First-principles data

* SrCaNi (space group P2₁/m, monoclinic): r2SCAN+rVV10 single-crystal elastic constant C46 0.1 GPa
* ZrNiC (space group P6̄2m, hexagonal): DFT-r2SCAN single-crystal elastic constant C11 331 GPa, single-crystal elastic constant C12 197 GPa, single-crystal elastic constant C13 170 GPa, single-crystal elastic constant C33 388 GPa, single-crystal elastic constant C44 122 GPa
* Nb8Ge (space group Fmmm): DFT-r2SCAN single-crystal elastic constant C11 249 GPa, single-crystal elastic constant C12 140 GPa, single-crystal elastic constant C13 138 GPa, single-crystal elastic constant C22 227 GPa, single-crystal elastic constant C23 154 GPa, single-crystal elastic constant C33 241 GPa
* MgAl₂TiO₆ (space group R3, rhombohedral): DFT-r2SCAN single-crystal elastic constant C11 409 GPa, single-crystal elastic constant C12 170 GPa, single-crystal elastic constant C13 111 GPa, single-crystal elastic constant C33 368 GPa, single-crystal elastic constant C44 109 GPa, single-crystal elastic constant C14 21.7 GPa